Calculated properties

* the aqueous conversion of [Mn(C2H4O7P2)(H2O)4]²⁻ (octahedral, sextet, ligand bound by 2 phosphoryl O, protonated at alcohol O) to [Mn(C2H5O7P2)(OH)(H2O)2]²⁻ (trigonal bipyramidal, sextet, ligand bound by 2 phosphoryl O, protonated at alcohol O and phosphoryl O), balanced by liquid water; ligand, in any protonation state: 1-hydroxyethane-1,1-diphosphonate: LC-ωPBE-D3(BJ)/SMD//B3LYP-D4 with no outer waters (remark: not checked against measurements) standard-state Gibbs free energy change (25 °C) 4.9 kJ/mol
* Co/Si-terminated CoSi<sub>2</sub>(110): SiH<sub>2</sub>OC(CH<sub>3</sub>)(CHC(CH<sub>3</sub>)(O))* -> SiHOC(CH<sub>3</sub>)(CHC(CH<sub>3</sub>)(O))* + H*: rev-vdW-DF2 Si-H bond length in the transition state (breaking bond) 2.38 Å, abs(ν<sub>imag</sub>) at the TS, rigid slab 381 1/cm, total net Bader charge of the adsorbed species in the TS geometry -1.80 e, ZPE difference between transition state and initial state -0.06 eV